Calculated properties

Task: estimate the DFT-PBEsol result for RuPt₇Al₈ in Pm3̄m.
Answer: n(193 nm) 2.213 and absorption index k at 193 nm 1.748

Task: estimate the TPSS result for PtBiAs in P2₁3.
Answer: n(193 nm) 1.252 and absorption index k at 193 nm 2.276

Q: What does MS-PBEl give for antifluorite Mg₂Si (remark: doubtful)?
A: The n(193 nm) is 0.459.
In experiments on Mg2Si (Fm-3m), the refractive index is 3.65.

Q: What does DFT-r2SCAN give for L21 VNi₂Ga?
A: The n(193 nm) is 1.678.

Q: What does DFT-r2SCAN give for ZrCuIn in F4̄3m (remark: doubtful: two programs disagree under PBEsol)?
A: The n(193 nm) is 1.369 and the absorption index k at 193 nm is 2.446.

Q: What does DFT-PBEsol give for a S atom occupying a Te lattice site (S(Te)) in Na₃TeF in Pm3̄m (site fraction 1/8) (remark: doubtful)?
A: The n(193 nm) is 1.832 and the absorption index k at 193 nm is 2.265.

Task: estimate the DFT (LDA) result for Ru3Pt5Al8 in Pm-3m.
Answer: n(193 nm) 2.556 and absorption index k at 193 nm 1.933

Task: estimate the HLE16 result for a S atom occupying a C lattice site (S(C)) in 2H-SiC in P6₃mc (site fraction 1/18) (remark: doubtful).
Answer: n(193 nm) 3.953

Task: estimate the DFT-r2SCAN result for Li₄Rh₂AlGa in P4̄m2 (remark: doubtful: two programs disagree under PBEsol).
Answer: n(193 nm) 1.233

Q: What does rSCAN give for Mg₄HfZr₃Rh₄Ga₄ in P4̄3m?
A: The n(193 nm) is 1.283 and the absorption index k at 193 nm is 2.103.

Task: estimate the rev-vdW-DF2 result for Sn4Zn4Te7Se in Cm.
Answer: n(193 nm) 1.175 and absorption index k at 193 nm 2.125

Task: estimate the DFT-r2SCAN result for Sb substituting for Hg in HgTe in F-43m (25% Sb) (remark: doubtful).
Answer: n(193 nm) 1.444

Q: What does DFT-PBEsol give for Ag₅Sn in C2/m (remark: doubtful: two programs disagree under PBEsol)?
A: The n(193 nm) is 1.120.

Task: estimate the DFT-r2SCAN result for CdO in Fm3̄m (remark: doubtful: two programs disagree under PBEsol).
Answer: n(193 nm) 2.026
In experiments on it, the refractive index is 2.49 (monteponite (halite type), at 589 nm).

Task: estimate the DFT-PBEsol result for Ge₄SeTeS₂ in Pm.
Answer: n(193 nm) 1.258 and absorption index k at 193 nm 2.400

Task: estimate the SCAN result for K substituting for Sr in SrAu4In in F-43m (25% K).
Answer: n(193 nm) 1.348 and absorption index k at 193 nm 1.496